Simulation summary

According to LAK on r²SCAN geometries, a Zn atom (bonded to 4 O at 1.97 to 2.12 Å) in underdense amorphous InGaZnO4 of density 5.24 g/cm³ (defect-free, quenched sample 6) (remark: such values missed their lab check; a learned potential made the glass) has a nuclear quadrupole coupling constant C_Q of ⁶⁷Zn of 34.0 MHz.